At the r2SCAN meta-GGA level, substitutional iodine on the sulfur site (IS) (site 4 of 6) in a sheet of Sb3AsS6 (substitution level 1/18) (remark: doubtful: it relaxed to a cell whose proportions differ from the given one's by over 8%) shows a calculated maximum gap around the Fermi energy of 0.857 eV and a calculated E_LUMO − E_HOMO of 0.000 eV.
According to HSE06 hybrid DFT, a neutral oxygen monovacancy (VO) (5-fold site) in Ca2PtO4 [No. 65] (28 atoms/cell) has a calculated maximum gap around the Fermi energy of 2.787 eV and a calculated E_LUMO − E_HOMO of 2.787 eV.
At the HSE06 hybrid DFT level, substitutional sulfur on the tellurium site (STe) (site 4 of 6) in Zn7SeTe6 [No. 160] (substitution level 1/18) shows a calculated maximum gap around the Fermi energy of 1.670 eV and a calculated E_LUMO − E_HOMO of 1.670 eV.
At the MN15 level, LiBa2ReN4 [No. 11] shows a calculated maximum gap around the Fermi energy of 4.076 eV and a calculated E_LUMO − E_HOMO of 4.076 eV.
At the HSE06 hybrid DFT level, K3Ag3Os3ICl17 [No. 1] shows a calculated maximum gap around the Fermi energy of 1.484 eV, a calculated E_LUMO − E_HOMO of 1.285 eV and a maximum local spin moment of 1.363 Bohr magnetons.
According to HSE06 hybrid DFT, RbMnI3 [P-1] has a calculated maximum gap around the Fermi energy of 4.438 eV, a calculated E_LUMO − E_HOMO of 4.438 eV and a maximum local spin moment of 4.593 Bohr magnetons.
At the LC-ωPBE level, Si8C7Ge [No. 216] shows a calculated maximum gap around the Fermi energy of 4.439 eV and a calculated E_LUMO − E_HOMO of 4.439 eV.
At the HSE06 hybrid DFT level, Ga4Al4P7As [R3m] shows a calculated maximum gap around the Fermi energy of 1.751 eV and a calculated E_LUMO − E_HOMO of 1.751 eV.
According to DD-RSH-CAM, neutral helium in an interstitial position (He_i) in BaMnWO6 [No. 149] (27 atoms/cell) has a calculated maximum gap around the Fermi energy of 4.297 eV, a calculated E_LUMO − E_HOMO of 4.297 eV, a M_tot per cell of 9 Bohr magnetons and a maximum local spin moment of 3.283 Bohr magnetons.
At the DD-RSH-CAM level, substitutional tantalum on the hafnium site (TaHf) in ordered Hf0.5Ti1.5SiC3 [No. 156] (substitution level 1/4) (remark: doubtful: the k-mesh, or the interpolation on it, may be too coarse) shows a calculated maximum gap around the Fermi energy of 0.985 eV.
According to DSH, a neutral tellurium monovacancy (VTe) (next to 3 Ga) in Ga2AlTe3 [No. 12] (36 atoms/cell) has a calculated maximum gap around the Fermi energy of 1.691 eV and a calculated E_LUMO − E_HOMO of 1.691 eV.
According to HISS, Ag substituting for Cu in Mg2CuInS4 [I-42m] (1 in 4) has a calculated maximum gap around the Fermi energy of 3.002 eV and a calculated E_LUMO − E_HOMO of 3.002 eV.
At the MGGAC level, SrVO3 [No. 11] shows a calculated maximum gap around the Fermi energy of 2.080 eV and a calculated E_LUMO − E_HOMO of 0.907 eV.
According to HSE06+D3(BJ), substitutional phosphorus on the sulfur site (PS) (site 1 of 4) in ordered In0.75Ga0.25Se0.5S0.5 [No. 6] (substitution level 1/8) has a calculated maximum gap around the Fermi energy of 1.064 eV and a calculated E_LUMO − E_HOMO of 0.000 eV.
At the r2SCAN+D4 level, InGa2AsSb2 [Imm2] shows a calculated maximum gap around the Fermi energy of 0.380 eV and a calculated E_LUMO − E_HOMO of 0.380 eV.
According to DD-RSH-CAM, substitutional fluorine on the oxygen site (FO) (site 2 of 3) in Sn5O6 [No. 14] (substitution level 1/24) (remark: doubtful: the run may have ended in a false, metastable or unconverged electronic or spin state) has a calculated maximum gap around the Fermi energy of 1.103 eV, a calculated E_LUMO − E_HOMO of 0.000 eV, a M_tot per cell of 0.500 Bohr magnetons and a maximum local spin moment of 0.039 Bohr magnetons.